crystal	space group	case	functional	remark	result
Sr-Rh-Ga compound Sr2RhGa	R3m, No. 160	-	vdW-DF-cx	doubtful	mean Fermi velocity 4.151 10⁵ m/s
B2 PdMn	-	+2% (110) biaxial strain	LDA	not the ground state; doubtful	mean Fermi velocity 4.379 10⁵ m/s; energy relative to the unstrained cell 8.853 meV/atom
W-Pd-In compound WPd2In	P4/mmm, No. 123	-	OFR2	doubtful	mean Fermi velocity 4.580 10⁵ m/s
hcp cadmium metal	-	under 6 GPa pressure	r²SCAN+SOC	doubtful	mean Fermi velocity 11.79 10⁵ m/s